DFT results

Crystal  Symmetry  Case  Theory  Calculated energy band gap [eV]
TiNbSe  P4/nmm  sheet, 1 layer  LDA (VWN)  0.0